Simulation summary

monoclinic SnGeSb$_{4}$Te$_{8}$ (Cm), uniaxially strained by +1% along [001] by PBE -> E(ε) − E(0) 0.507 meV atom⁻¹, uniaxial tensile stress (negative in compression) 0.452 GPa
tetragonal Ta$_{5}$Ge$_{3}$ (I4/mcm), uniaxially strained by +0.5% along [110] by PBE -> computed bandgap 0.00 eV [measured: unstrained Ta5Ge3 (α, I4/mcm): band gap = 0 eV (metallic, no gap)]
hexagonal Ta$_{3}$C$_{2}$Si (P6$_{3}$/mmc) by PBEsol -> mean density of states in a window of roughly ±0.4 eV centred on E$_{F}$ 0.433 states/eV per atom
tetragonal LaNi$_{2}$P$_{2}$ (I4/mmm), using the LaNi$_{2}$Ge$_{2}$ cell parameters by PBE -> mean nearest-neighbour (NN) spacing 2.539 angstrom, average distance from the P site to its 5 nearest neighbors 2.456 angstrom
InAlAsBi (Pmm2), +2.4% shear strain between [010] and [001] by PBEsol -> E(ε) − E(0) 1.496 meV atom⁻¹, shear stress τ 0.687 GPa
trigonal GaAl$_{2}$As$_{3}$ (P3m1), (0001) biaxial strain, ε = +1.5% by revPBE+D3(BJ) -> computed direct band gap 1.010 eV
cubic RbCl (Pm$\bar{3}$m), +3% equibiaxial strain in (111), other strain components zero by HSE06 -> computed direct band gap 5.918 eV [measured: unstrained RbCl (NaCl type, Fm-3m): band gap = 8.2 eV]
cubic CsPbBr3 (Pm-3m) by PET-OMAD-S+D3(BJ) (machine-learned potential) -> polycrystalline P-wave velocity 2.654 km/s, transverse acoustic velocity v$_{T}$ in polycrystalline form 1.311 km/s, Θ$_{D}$ (elastic) 129.3 K
rhombohedral Sn$_{2}$GeSi (R3m) by PBEsol -> average volume per atom 28.0 Å³ per atom
trigonal Mo$_{2}$SSe$_{3}$ (P$\bar{3}$m1), (0001) biaxial strain, ε = +1.5% by HSE06@PBE -> computed direct band gap 1.661 eV
rhombohedral Be$_{3}$Cd$_{2}$Zn$_{2}$Se$_{7}$ (R3m) by MACE-MPA-0+D3(BJ) (machine-learned potential) -> arithmetic mean of the Voigt and Reuss shear moduli 25.15 GPa, modulus of elasticity (Hill average) 66.78 GPa, elastic modulus C$_{11}$ 98.49 GPa, elastic modulus C$_{12}$ 44.96 GPa, elastic modulus C$_{13}$ 40.95 GPa, elastic modulus C$_{33}$ 134.8 GPa
orthorhombic AgCdInSb$_{2}$ (Cmc2$_{1}$), (001) biaxial strain, ε = -1% by PBE -> average volume per atom 26.1 Å³ per atom